Simulation summary

compound & space group & system & theory & remark & electronic DOS in a window of about ±0.2 eV centered on the Fermi energy [states/eV per atom] & spin polarization near E$_F$ [%] & maximum site-projected spin moment [Bohr magnetons] \\
\hline
HfZr3VN5 & I4mm & (110) surface, 9.0 Å film & HSE06 & not the ground state & 0.146 & -32.80 & 2.154 \\
NiCu$_3$Al (11-20) surface & R3m & 6.5 Å thick film & r2SCAN & - & 0.505 & -21.50 & 0.504 \\